DFT results

| compound | space group | theory | result |
|---|---|---|---|
| tetragonal RaBa2TiS5 | I4/mcm | r2SCAN+rVV10 | density 4.70 g/cm³; energy above competing phases -17 meV/atom; cohesive energy 5.15 eV/atom |
| cubic CaSm3C | Pm-3m | DFT (r2SCAN) | density 5.79 g/cm³; states at Fermi level 1.02 per eV per atom |
| tetragonal U2BC2 | I4/mmm | DFT (r2SCAN) | volume 13 Å³ per atom |
| weberite-type Na2Te2O7 | - | G0W0@r2SCAN (with r2SCAN's spin-orbit coupling added) | computed least direct gap by G0W0 with spin-orbit coupling 3.48 eV; computed excess of the least direct gap over the band gap by G0W0 with spin-orbit coupling 0.01 eV |